First-principles data

- Al8BeCo3O16 in P63mc, No. 186: r2SCAN+U shear modulus 112 GPa, Young's modulus 286 GPa
- Au17In36Pd in P4/mmm, No. 123: DFT-r2SCAN shear modulus 23 GPa, Young's modulus 62 GPa
- As5C6Hf10 in P-6m2, No. 187: DFT-r2SCAN shear modulus 110 GPa, Young's modulus 274 GPa
- Co2IrPt2 in R-3m, No. 166: DFT-r2SCAN shear modulus 112 GPa, Young's modulus 293 GPa